DFT results

intermetallic ZrGa6 [Fm-3m]; PBEsol; calculated band gap Eg: 0.00 eV
BaSrLaTaO6 [Cm]; evGW0@r²SCAN; calculated band gap Eg: 5.56 eV
Al8N7As [Fmm2]; HSE06; calculated band gap Eg: 1.90 eV
bromoform (CHBr3) [P63], at 4.5 GPa; DD-RSH-CAM; calculated band gap Eg: 5.78 eV
tantalum molybdenum chromium nitride Ta2MoCrN4 [P-6m2]; PBEsol+DMFT; calculated band gap Eg: 0.00 eV
C6H8Al2O4 [P-1], +1% uniaxial strain along [001]; r²SCAN+D3(BJ); calculated band gap Eg: 3.09 eV
ordered Ti2IrSi1.5Ge0.5 [Imma]; PBEsol; calculated band gap Eg: 0.00 eV
BaBiSeS [R3m]; HSE12s; calculated band gap Eg: 0.00 eV
C10H14MgN4O8 [P-1], -1.5% biaxial strain in the (001) plane; HSE06+D3; calculated band gap Eg: 4.80 eV
intermetallic CoNi4 [I4/m], +3% shear strain between [110] and [001]; HISS; calculated band gap Eg: 0.00 eV
Ti3S5Te [P31m], on the lattice of Hf3S5Te; LAK; calculated band gap Eg: 0.59 eV
CdHgSe2 [R-3m]; HSE06; calculated band gap Eg: 0.00 eV
magnesium palladium boride Mg2Pd6B [Fm-3m], +3% uniaxial strain along [110], other dimensions held; r²SCAN; calculated band gap Eg: 0.00 eV
Bi5SiS5 [C2/m]; r²SCAN+SOC; calculated band gap Eg: 0.00 eV
Ga4AlBAs6 [P3m1]; HSE06; calculated band gap Eg: 0.72 eV
intermetallic Hf2TaW6 [C2/m], on the lattice of Ti2TaW6; HSE06; calculated band gap Eg: 0.00 eV